Computed values

formula & space group & system & functional & result \\
\hline
potassium indium tungsten oxide (KInW$_2$O$_8$) & P$\bar{3}$m1 & - & DFT-r2SCAN & lattice parameter a 5.854 Å; unit cell dimension c 7.201 Å \\
NiAs-type SnCu & P63/mmc & As substituting for Cu, 1 in 16 & PET-OMat-S (machine-learned potential) & ΔE$_{sub}$ 0.45 eV \\
scandium rhodium silicide (ScRhSi$_3$) & Cmmm & - & DFT-HSE06 & calculated band gap 0.00 eV \\
Pt4S3Se5 & Cm & sheet, 1 layer & HSE06+D3 & calculated band gap 2.14 eV \\
ytterbium silver mercury germanide (Yb$_3$Ag$_2$HgGe$_3$) & Amm2 & - & MACE-MPA-0 (machine-learned potential) & bulk elastic modulus 58 GPa \\
TiNbWRu & Pmmm & - & AM05 & DOS within ~0.4 eV of E$_F$ 0.629 states/eV per atom \\
intermetallic CaNiGa$_2$ & Cmcm & (110) surface, 11.2 Å thin film & DFT-r2SCAN & surface energy per unit area 1.27 J/m2 \\
Ag3 K1 S3 Se1 Zr1 & R3m & - & DFT-r2SCAN & hole effective mass (harmonic mean over directions) 1.084 m₀; VRH shear modulus G 10.78 GPa; Hill-averaged Young's modulus 28.61 GPa; Hill-averaged Poisson ratio 0.327; aggregate compressional wave velocity V$_P$ 3.128 km/s; transverse sound velocity v$_t$ of the polycrystalline aggregate 1.587 km/s \\